Calculated properties

A Ga atom (bonded to 4 O at 1.82 to 1.85 Å) in amorphous In-Ga-O with In:Ga = 3:1 (defect-free, quenched sample 4) was studied in HSE06 on r²SCAN geometries (remark: such values missed their lab check; a learned potential made the glass), where its quadrupole coupling C_Q of ⁷¹Ga equals 8.9 MHz.